Computed values

1. Ca3PbCdS5 (Cm): r2SCAN meta-GGA volume 23.4 Å³ per atom
2. TiBeGa (P6_3/mmc): r2SCAN meta-GGA volume 13.2 Å³ per atom